First-principles data

1. wurtzite-structure Al0.83Sc0.17N with 12.5% of its cation sites occupied by La, stress-free, one quasi-random Al34Sc8La6N48 cell, uniform polarization reversal through the layered hexagonal structure: r2SCAN+rVV10 average relative displacement of anions and cations on polarization reversal 1.137 Å, effective charge of an anion over its travel -2.98 e
2. TiN(001)/a-HfO2/TiN(001) stack with 5.2 extra O atoms per nm², Hf atom (bonded to 6 O at 2.00 to 2.31 Å and 1 F at 2.08 Å; bonded to the added F; 3.2 Å into the amorphous HfO2 from the electrode's outer plane) at interstitial F (2.5 Å into the amorphous HfO2 from the electrode's outer plane) in a stack: PBEsol ΔSCF on r2SCAN geometries (remark: atoms' shifts narrowly missed their lab check; one small model of the interface; the stack has a lower, rebuilt form; includes a wider rearrangement of the stack; atoms move off their sites; the shift's zero is unsure by a few tenths of an eV; the frozen core made Hf's shifts 21% too large in test molecules) Hf 4f core-level shift relative to the mean binding energy 3 to 5.5 Å from the metal in defect-free amorphous HfO2 -0.13 eV, Hf 4f ΔBE, initial-state part (ref. mean line 3–5.5 Å from the metal in defect-free a-HfO2) -0.13 eV, final-state (screening) contribution to the Hf 4f binding-energy shift with respect to the mean peak position 3–5.5 Å from the metal in amorphous HfO2 without the defect 0.00 eV
3. Ruddlesden-Popper Ca2TiO4, (001) film at -2% biaxial strain, space group Pbca, the ideal Ruddlesden-Popper cell's axes a ≤ b: r2SCAN+rVV10 (remark: this method missed its lab check; r2SCAN+rVV10 missed a lab check of how strain shifts anatase's soft mode) frequency of the soft mode polarized along a 104 cm⁻¹, soft-mode frequency (E ∥ b) 104 cm⁻¹, soft-mode frequency (E ∥ c) 326 cm⁻¹, Δε_soft/ε_ion along a 0.36, proportion of the ionic dielectric response along b arising from the soft phonon 0.36, c-axis soft-mode contribution normalized to the c-axis ionic dielectric constant 0.37
4. decomposition of chemisorbed or physisorbed CH3F to surface-bound CH3 and F on Al/Co-terminated CoAl(110): rev-vdW-DF2 C–F distance in the transition state, breaking bond 2.09 Å, abs(ν_imag) at the TS, rigid slab 300 cm⁻¹, q_Bader(ads) at the TS -0.55 e, E_ZPE(TS) − E_ZPE(IS) -0.13 eV
5. cubic gallium monophosphide (space group #216), three-layer (111) twin lamella, both faces together: PBEsol on r2SCAN geometries potential energy offset for electrons across the fault, cation-face side minus anion-face side -0.013 eV
6. gaseous Fe(dmbd), name: (2,3-dimethylbutadiene)iron: binary-encounter-Bethe (BEB) theory on Hartree-Fock orbitals with an ωB97M-V threshold (remark: not checked against measurements; its ionization threshold is unsure; Hartree-Fock's electronic state may differ from DFT's) σ_ion (total, electron impact, 50 eV) 17.2 Å², σ_ion (total, electron impact, 70 eV) 18.1 Å², σ_ion (total, electron impact, 100 eV) 17.6 Å², σ_ion (total, electron impact, 200 eV) 14.2 Å², σ_ion (total, electron impact, 500 eV) 8.50 Å², σ_ion (total, electron impact, 1000 eV) 5.22 Å²
7. vacancy-compensated Mg-doped Pca2₁ HfO2, Mg on 3.12% of cation sites and vacancies on 1.56% of O sites, (111) film at -2% biaxial strain, one quasi-random Hf31MgO63 cell, uniform polarization reversal with the polar and spacer layers swapping roles: GGA-PBEsol (remark: the same calculation in r2SCAN+rVV10 missed its lab check; real films switch at far lower fields) Ec,int from the path's maximum slope, forward direction 13.0 MV/cm, backward intrinsic coercive field (maximum-slope estimate from the switching path) 8.3 MV/cm
8. Mg in place of one Ti atom 1.8 Å below the Si-terminated C54-TiSi2(111) surface, axes a < b < c: r2SCAN+rVV10 on rescaled rev-vdW-DF2 geometries (remark: the same calculation in rev-vdW-DF2 missed its lab check on pure metals; the clean surface is partly reconstructed) substitution energy E_sub (Mg on the Ti site, elemental solid reference states) 2.03 eV, energy change on moving the impurity to this site from an equivalent site 4.7 Å below the surface -0.93 eV
9. amorphous hydrogenated silicon-rich nitride (SiN:H) with 13 atomic percent hydrogen (simulation cell Si52N56H16), reaction Si-N + H2 → Si-H + H-N of one molecule with one Si-N bond, at one 1.75 Å bond picked as typical, with the attacked Si bonded to 4 N, and the leaving N to 3 Si at angles of 125° and 127° to the bond, with the molecule beside it, before it reacts: r2SCAN+rVV10 (remark: the glass is a bond-switching model) Si···N separation of the attacked centre and the leaving atom 1.75 Å, separation between the Si under attack and the incoming molecule's attacking H 4.15 Å, interatomic distance between the reacting molecule's attacking H and the migrating H 0.75 Å, separation between the departing nitrogen and the hydrogen being transferred 3.26 Å
10. an isolated pair of neutral Cu and Rh atoms, lowest electronic state found, head-on collision, by centre-of-mass energy: scalar-relativistic MP2 (remark: not checked against measurements) r_min at 1000 eV 0.608 Å, r_min at 3000 eV 0.437 Å
11. InP:S (F-43m, N_S = 6.1×10²⁰ cm⁻³, 3.12% of P sites), periodic array of neutral dopants, at the undoped r2SCAN+rVV10 lattice, no spin-orbit coupling: LAK on r2SCAN geometries (remark: the same calculation in HSE06 missed its lab check) BM shift (undoped host, RBA, same electron density n) 0.891 eV, optical mass m_opt of the unperturbed host bands filled to the same electron concentration 0.293 m0, unscreened Drude plasma frequency of the pure host with equivalent rigid-band electron doping 1.70 eV
12. c-elemental silicon, Pt_Si-O_i, charge -1, Cs symmetry: PBEsol at r2SCAN's lattice average distance between the defect O and its 2 neighbouring Si atoms in a supercell of 64 lattice sites sampled at a single k-point 1.637 Å
13. InAs:S (F-43m, N_S = 6.6×10²⁰ cm⁻³, 3.7% of As sites), periodic array of neutral dopants, at the undoped r2SCAN+rVV10 lattice, no spin-orbit coupling: LAK on r2SCAN geometries (remark: the same calculation in HSE06 missed its lab check; the Fermi level is uncertain; the sampled k-points may miss some valleys) EF relative to the VB edge 1.772 eV, absorption-edge blueshift 1.303 eV
14. Mo (space group Im-3m), free-standing 1.42 nm thick (100) film, 9 atomic layers, 300 K, current along [011]: PBEsol on rescaled r2SCAN geometries (remark: not checked against measurements) ballistic conductance per unit width G/W 17.8 G₀/nm, ballistic conductance per unit cross-sectional area 0.980 ×10¹⁵ S/m², (G_bal/A)/(G_bal/A)_bulk 0.793, relative conductivity σ/σ_bulk (constant-τ approximation, same τ for both) 0.427
15. polar orthorhombic (Pca21) Hf0.5Zr0.5O2 with Cd on 9.38% of the cation sites and compensating vacancies on 4.69% of the O sites, stress-free, one quasi-random Zr15Hf14Cd3O61 cell, single domain, axis 1 the long one and 3 along the polarization as counted from fluorite: r2SCAN+rVV10 (remark: not checked against measurements; the polar phase is strongly distorted; a more distorted form of the stress-free polar phase is lower) 31 component of the piezoelectric strain tensor d 2.6 pm/V, 32 component of the piezoelectric strain tensor d -2.3 pm/V, 15 component of the piezoelectric strain tensor d 9.8 pm/V, 24 component of the piezoelectric strain tensor d 24.5 pm/V
16. B2 nickel monoaluminide (space group #221), Cd_Al: GGA-PBEsol (remark: not checked against measurements) relaxation volume ΔV_rel 5.9 Å3, biaxial strain coefficient of the formation energy, (001) plane, tensile strain positive -44 meV/%, formation energy change per unit tensile strain under [100] uniaxial stress -13 meV/%